r2SCAN meta-GGA run on PbTi₂SnO₆ in P4mm, biaxial ε∥ = +0.75%, (110) plane finished: hole mass (harmonic mean over directions) = 0.528 m_e, energy relative to the unstrained cell = 0.391 meV/atom, mean in-plane stress, positive in tension = 0.921 GPa